## (2×1)-reconstructed Ge(100) surface with each dimer atom capped by one H, O atom (in OH; bonded to H, and to Ge of the surface) of reacted atomic O (turned into OH (with H from the slab, on Ge)), coverage 0.78 per nm²
r2SCAN+rVV10 results
remark: other products may be lower
d_O-H: 0.96 Å
O–Ge bond length to the surface: 1.80 Å
height above the topmost non-hydrogen atom of the adsorbate-free surface: 1.6 Å

## clean diamond(100)-(2×1) surface with symmetric dimers, O atom (in OH; bonded to H, and to C of the surface) of reacted H2O (split into OH (on C) and H (on C)), coverage 0.99 per nm²
r2SCAN+rVV10 results
remark: other products may be lower
d_O-H: 0.97 Å
O–C bond length to the surface: 1.40 Å
height above the topmost non-hydrogen atom of the adsorbate-free surface: 1.4 Å

## (001)-oriented monoclinic HfO$_{2}$ after surface hydroxylation (7.6 × 10¹⁴ OH/cm² in bridging sites), O atom (bonded to H and C; donating an H bond to O) of intact adsorbed acetylacetone (enol), coverage 0.95 per nm²
r2SCAN+rVV10 results
remark: at best metastable, as a reacted form is lower
d_O-H: 1.05 Å
d_O-C: 1.29 Å
donated H-bond length (H···O): 1.44 Å
height above the topmost non-hydrogen atom of the adsorbate-free surface: 2.1 Å

## bare Ag(111) surface, O atom (in OH; bonded to H, and to 3 Ag of the surface) of the adsorbed product of the step H2O → OH* + H* (H2O dissociates at a bond to H), coverage 0.87 per nm²
r2SCAN+rVV10 results
remark: the product may have lower forms
d_O-H: 0.96 Å
shortest O–Ag_surf bond distance: 2.26 Å
length of the longest bond from oxygen to surface silver: 2.27 Å
height above the topmost non-hydrogen atom of the adsorbate-free surface: 1.4 Å

## Si(100)-(2×1):H,NH$_{2}$ with one of each on every dimer and all NH$_{2}$ along the same edge of the row, O atom (in C5H2F6O2; bonded to H and C; accepting an H bond from N, donating an H bond to O) of reacted hexafluoroacetylacetone (enol) (inserted into a surface Si-Si bond), coverage 0.85 per nm²
r2SCAN+rVV10 results
remark: other products may be lower
d_O-H: 0.98 Å
d_O-C: 1.35 Å
length of the hydrogen bond accepted from nitrogen, measured between H and the acceptor: 2.10 Å
donated H-bond length (H···O): 1.80 Å
height above the topmost non-hydrogen atom of the adsorbate-free surface: 1.7 Å

## bare β-Si3N4(10-10), O atom (bonded to H and C, and to Si of the surface) of intact adsorbed MeOH, coverage 0.76 per nm²
r2SCAN+rVV10 results
d_O-H: 0.97 Å
d_O-C: 1.48 Å
O–Si bond length to the surface: 1.82 Å
height above the topmost non-hydrogen atom of the adsorbate-free surface: 2.0 Å